ωB97M-V/SMD//B3LYP-D4 predicts that water-solvated Ga(OH)<sub>2</sub>(H<sub>2</sub>O)-OIn(OH)<sub>2</sub>(H<sub>2</sub>O) (bond at the dash intact, prior to any attack) has a Wiberg index of the scissile Ga–O bond to the leaving group of 0.48, a charge of the central Ga in Knizia's intrinsic atomic orbital scheme of 1.39 e, an IAO partial charge of the leaving oxygen atom of -0.87 e, a highest occupied orbital eigenvalue ε<sub>H</sub> of -10.788 eV and an E<sub>LUMO</sub> (possibly a diffuse state) of -0.016 eV.
ωB97M-V/SMD//B3LYP-D4 predicts that the first intermediate in the aqueous cleavage of the Ga-O bond of Ga(OH)2(H2O)-OSi(OH)3 (a cluster model of a silicate of Ga) by H2O2 (keeping its O-O bond) (3 further explicit waters, etchant at 1 mol/L, a path on which the metal first binds the new group; at this point: with the bond whole and a new group other than water on the metal) has a Wiberg index of the scissile Ga–O bond to the leaving group of 0.59, a charge of the central Ga in Knizia's intrinsic atomic orbital scheme of 1.33 e and an IAO partial charge of the leaving oxygen atom of -1.02 e.